DFT results

Formula  Space group  Case  expt.  Theory  Remark  Result
AgAu₃Ti₂  P4mm  -  -  PBEsol+DMFT  -  max. long-lived d moment (PM state) 0.443 μ_B; maximum instantaneous local moment of a d shell 1.704 μ_B; quasiparticle mass enhancement 1.484
B₂AsN  P-4m2  +0.5% biaxial strain parallel to (001)  -  HSE06  -  average volume per atom 9 Å^3/atom
Pb₄Sn₅Si₃  P3m1  lattice fixed to that of Sn₅Ge₄Si₃  -  HSE06  -  computed band gap Eg 0.0 eV
BiRb₂CsF₆  R3  -0.5% biaxial strain parallel to (0001)  -  HSEsol  -  computed band gap Eg 6.2 eV
CdPb₂SSe₂  Imm2  -  -  WC  -  computed band gap Eg 0.3 eV
Ga₂InAlAs₃Sb  Amm2  +3% biaxial strain parallel to (001)  -  r²SCAN  -  average volume per atom 27 Å^3/atom
Zn₂RhCoHf₈  I4/mmm  -  -  r2SCAN+rVV10  -  average volume per atom 19 Å^3/atom
IrLiSe₂  R-3m  +1.5% biaxial strain parallel to (11-20)  -  WC  -  E_strained − E_unstrained 2.565 meV atom⁻¹; mean in-plane normal stress in the tension-positive convention 1.594 GPa
InCa₂PN₄  Pmn2₁  -  -  PBEsol+D3(BJ)  -  computed band gap Eg 0.9 eV
SnGa₃AlSb₂Te  Cm  -  -  PBEsol  -  average volume per atom 29 Å^3/atom
W₇Mo  P4/mmm  -  -  EAM (force field)  -  average volume per atom 16 Å^3/atom
Y2Pt3PdSi2  P3m1  -  -  r²SCAN  -  DOS within ~0.2 eV of EF 0.406 states/eV per atom
NiKF₂Cl₂  P4/mmm  -  -  r2SCAN-L  -  E_f -1.6 eV atom⁻¹
Nb₂CuS₆  P-1  -  -  PBEsol+DMFT  -  max. long-lived d moment (PM state) 0.011 μ_B; maximum instantaneous local moment of a d shell 1.641 μ_B; quasiparticle mass enhancement 1.008
CrMoTa₂  Fm-3m  -  -  r²SCAN  without LO-TO splitting  highest optical phonon frequency at Γ 246 1/cm
Cs₂P₂SO₅  Imm2  -  -  LDA  doubtful: it includes the strain energy of another functional's geometry  E_f -2.1 eV atom⁻¹
Sn3Ge2Si3  P3m1  at 1 GPa  -  PBEsol  -  average volume per atom 25 Å^3/atom
delafossite PdCoO2  R-3m  +1.5% uniaxial strain along [1-100], other dimensions held  -  r²SCAN  -  DOS within ~0.2 eV of EF 0.127 states/eV per atom; E_strained − E_unstrained 2.345 meV atom⁻¹; σ_uniaxial (tensile > 0) 4.915 GPa
Cu₄ZnNb  F-43m  -  -  r²SCAN  -  crystallographic density Dx 8.778 g/cc; average nearest-neighbour interatomic distance 2.536 Å; lattice parameter along the a axis 6.783 Å; mean bond length between the Zn site and its 16 nearest neighbours 2.843 Å
IrRuSc₂  P4/mmm  -  -  LDA  -  E_f -0.9 eV atom⁻¹
HfBaAs₂O₈  C2/m  lattice fixed to that of BaHfP₂O₈  -  WC  -  computed band gap Eg 4.3 eV
IrTa₈  I4/mmm  lattice fixed to that of V₈Ir  -  PBEsol  without LO-TO splitting  highest optical phonon frequency at Γ 273 1/cm
CaZn3SeTe3  R3m  -0.8% biaxial strain in the (0001) plane  -  PBEsol  -  computed direct band gap 1.308 eV
B1 lithium chloride  -  -  bulk modulus 29.8 GPa  LDA  -  K0 41 GPa
Bi3AsS2Se4  Cm  -  -  r2SCAN+SOC  -  computed direct band gap 0.261 eV
cubic YOH  F-43m  -  -  LDA  -  static k value 15
Mg2Pb3  R-3m  -  -  r2SCAN-L  doubtful  DOS within ~0.2 eV of EF 0.512 states/eV per atom
RhLiRb₂F₆  Fm-3m  -  -  PBEsol  without LO-TO splitting  highest optical phonon frequency at Γ 520 1/cm
NbTi₅CN₅  P3m1  -  -  r2SCAN+D3(BJ)-ATM  -  E_f -1.7 eV atom⁻¹
SiGeN₂  Pmn2₁  -  -  PBEsol  -  static k value 10
NiSi₂ (nickel disilicide)  Fm-3m  +6.75% [110]/[001] shear strain  -  LDA  -  DOS within ~0.2 eV of EF 0.315 states/eV per atom; mean Fermi speed 6.326 10⁵ m/s; E_strained − E_unstrained 14.92 meV atom⁻¹; shear stress σs 5.386 GPa
Cd2HfSnO6  R3  -1.5% biaxial strain in the (0001) plane  -  MACE-MPA-0 (machine-learned potential)  -  E_strained − E_unstrained 5.659 meV atom⁻¹; mean in-plane normal stress in the tension-positive convention -4.668 GPa